Calculated properties

crystal & space group & system & method & remark & formation energy E_f [eV] \\
\hline
Al1 Ga7 N5 P3 & Pm, #6 & neutral N_i, 32-atom supercell, elemental reference states & HSE06 & doubtful: it includes the strain energy of another functional's geometry & 2.53 \\
Hf3 N7 Zr4 & R3, #146 & neutral V_Zr (site 2 of 2), 28-atom supercell, elemental reference states & PBEsol & doubtful & 2.69 \\
Hf4 N4 Nb1 & I4/m, #87 & neutral Nb_Hf, 36-atom supercell, elemental reference states & SevenNet-l3i5 (machine-learned potential) & - & 1.20 \\
Hg4 S1 Se2 Te1 & I-42m, #121 & neutral H_i, 32-atom supercell, elemental reference states & r2SCAN & - & 0.72 \\
Al3 La1 Ni2 & P6/mmm, #191 & neutral Al_Ni, 54-atom supercell, elemental reference states & PBEsol & - & 0.48 \\
Ir4 Mo5 Pt2 W1 & Pmm2, #25 & neutral Pt_Mo (site 3 of 5), 48-atom supercell, elemental reference states & SevenNet-l3i5 (machine-learned potential) & - & -0.26 \\
Cu1 O6 Po1 Ra2 & Fm-3m, #225 & neutral V_O, 40-atom supercell, elemental reference states & mBEEF & doubtful: it includes the strain energy of another functional's geometry & 0.29 \\
Sr2PbGe2 & Cmmm & neutral Pb vacancy, 30-atom cell, from the pure elements & PBEsol & - & 0.99 \\